With r²SCAN, we obtain for AgScSnSe3 (silver scandium tin selenide) (Cmcm) an electron density of states mass of 2.2 m_e, an effective density of conduction states at 300 K of 8.1e+19 per cm³, a distance to the next conduction band of 0.00 eV, a hole mass of 0.67 m_e, a hole density of states mass of 0.82 m_e and an effective density of valence states at 300 K of 1.9e+19 per cm³.
With r2SCAN+rVV10, we obtain for Cs2CaCl4 (I4/mmm) an electron density of states mass of 0.45 m_e, an effective density of conduction states at 300 K of 7.5e+18 per cm³, a distance to the next conduction band of 0.21 eV, a hole mass of 8.5 m_e, a hole density of states mass of 9.3 m_e and an effective density of valence states at 300 K of 7.1e+20 per cm³.